{"compound": "Ni2O6SbSc", "space_group": "R3", "method": "r²SCAN+U", "EFG V_zz (Sc) [×10²¹ V/m²]": 0.99, "(V_xx − V_yy)/V_zz at the Sc site": 0.00, "modulus of the scandium nuclear quadrupole coupling e²Qq/h [MHz]": 5.28, "highest Sc NQR frequency [MHz]": 1.13, "EFG V_zz (Sb) [×10²¹ V/m²]": 1.32, "(V_xx − V_yy)/V_zz at the Sb site": 0.00}
{"compound": "AgLaPdSn2", "space_group": "I-4m2", "method": "r2SCAN", "EFG V_zz (La) [×10²¹ V/m²]": 1.46, "(V_xx − V_yy)/V_zz at the La site": 0.00, "modulus of the lanthanum nuclear quadrupole coupling e²Qq/h [MHz]": 7.27, "highest La NQR frequency [MHz]": 1.56, "EFG V_zz (Pd) [×10²¹ V/m²]": -0.84, "(V_xx − V_yy)/V_zz at the Pd site": 0.00}